At the PBEsol+DMFT at 600 K with no U on the anions level, 2H-CuFeO2 (double counting: following, bands: pbesol, kelvin: 600) shows a magnetic-ion share of the DMFT DOS at the gap edge where that share is smaller (0 if gapless or if a wide band sets the gap) of 10 %. According to r2SCAN+DMFT at 600 K with a fixed double counting, IrPdPt (space group P4/nmm) (double counting: fixed, kelvin: 600) has a magnetic-ion share of the DMFT DOS at the gap edge where that share is smaller (0 if gapless or if a wide band sets the gap) of 0.00 %. According to r2SCAN+DMFT at 600 K, perovskite CaMoO3 (double counting: following, kelvin: 600) has a magnetic-ion share of the DMFT DOS at the gap edge where that share is smaller (0 if gapless or if a wide band sets the gap) of 0.00 %.